Computed values

Task: estimate the PBEsol result for the band of the bend of OH bonded to Si (mixed with the Si-O stretch of OH bonded to Si; motion of the slab's own bonds; the higher in wavenumber of 2 such; 4 modes per cell) at the reacting site before the step O-SiMe3* + BCl3 → O-BCl2* + SiMe3Cl (earlier: SiMe3(NMe2) binds at O-H and loses NMe2 as HNMe2) on α-cristobalite SiO2(101) with 4.9 single silanols per nm² (1.6 nm² cell) (remark: not checked against measurements; rough, from few k-points).
Answer: infrared intensity per cell, sum of the two in-plane polarizations 340 km/mol

Q: What does PBEsol give for the band of the antisymmetric Al-N stretch of N bonded to three Al and Si (mixed with the Si-C stretch of CH3 bonded to Al and Si; the lower in wavenumber of 2 such; one mode per cell) at the reacting site after the step SiMe3(NMe2) → SiMe3* + NMe2* on bare AlN(10-10) surface with no adsorbates (0.9 nm² cell) (remark: not checked against measurements; the product may have lower forms)?
A: The IIR per cell (E ⊥ surface) is 1.4 km/mol.

Q: What does rev-vdW-DF2 give for the band of the bend of SiH bonded to three Si (4 modes per cell) at the reacting site after the step Si-H* + CoCp2 → Si-C5H5* + CoH(C5H5) on dimerized Si(100) slab (2×1 reconstruction, one terminal H per dimer atom) (1.2 nm² cell) (remark: not checked against measurements; the product may have lower forms)?
A: The IIR per cell (E ⊥ surface) is 0.2 km/mol.

Q: What does PBEsol give for the band of the antisymmetric Si-H stretch of SiH3 bonded to Ge (2 modes per cell) at the reacting site after the step SiH4(g) → SiH3* + H* (at the two atoms of one dimer (bare Ge and bare Ge)) on Ge(001)-(2×1) surface terminated with chlorine except at the reaction site (2.6 nm² cell) (remark: not checked against measurements; the product may have lower forms; rough, from few k-points)?
A: The infrared intensity per cell, sum of the two in-plane polarizations is 84 km/mol.

Q: What does PBEsol give for the band of the antisymmetric Hf-O stretch of O bonded to three Hf and Mo (mixed with the Mo-O stretch of O bonded to three Hf and Mo; the highest in wavenumber of 3 such; one mode per cell) at the reacting site after the step O-MoF5* + H2O → O-MoF4(OH)* + HF (earlier: MoF6 binds at O-H and loses F as HF) on hydroxyl-terminated monoclinic HfO₂(-111) with 2.3 terminal and 2.3 bridged OH per nm² (1.3 nm² cell) (remark: not checked against measurements; other bonds also changed, which the equation doesn't show; the product may have lower forms; less sure, as it couples to atoms that were held; rough, from few k-points)?
A: The infrared intensity per cell, sum of the two in-plane polarizations is 170 km/mol.

Task: estimate the rev-vdW-DF2 result for the band of the rock of CH2 bonded to C and three Ru (2 modes per cell) at the reacting site after the step ZnEt* → Zn* + Et* (earlier: ZnEt2 dissociates at its bond to Et) on Ru(0001) (clean) (1.0 nm² cell) (remark: not checked against measurements; the product may have lower forms).
Answer: IIR per cell (E ⊥ surface) 0.0 km/mol

Task: estimate the r²SCAN+rVV10 result for the band of the umbrella of CH3 bonded to O (one mode per cell) at the reacting site before the step OMe* + H* → MeOH (earlier: MeOH dissociates at a bond to H) on Ir(111) (clean) (1.0 nm² cell) (remark: not checked against measurements).
Answer: IIR per cell (E ⊥ surface) 1.7 km/mol

Q: What does PBEsol give for the band of the symmetric C-H stretch of CH2 bonded to C and Si (mixed with the symmetric C-H stretch of CH3 bonded to O; one mode per cell) at the reacting site after the step N-H* + Si(nPr)(OMe)3 → N-Si(nPr)(OMe)2* + MeOH on β-Si₃N₄(0001) with surface densities of 6.0 nm⁻² for NH₂ and 6.0 nm⁻² for NH (1.5 nm² cell) (remark: not checked against measurements; the product may have lower forms; rough, from few k-points)?
A: The infrared intensity per cell, sum of the two in-plane polarizations is 9.2 km/mol.